1. Pt₅S₅Se₄Te [P3m1]: LDA average DOS within approximately ±0.4 eV of the Fermi level 0.269 states/eV per atom
2. MgPd2Zn [I4/mmm], neutral Mg vacancy, 32-atom cell: r2SCAN+SOC average DOS within approximately ±0.4 eV of the Fermi level 0.240 states/eV per atom
3. Pt5Al3 [Pbam], Ir substituting for Pt (next to 5 Al and 7 Pt), 1 in 20: LDA average DOS within approximately ±0.4 eV of the Fermi level 0.267 states/eV per atom
4. WAl₅ [P6₃22], Pt at the Al position (Pt_{Al}) (site 3 of 3), 1 in 30: HSE average DOS within approximately ±0.4 eV of the Fermi level 0.159 states/eV per atom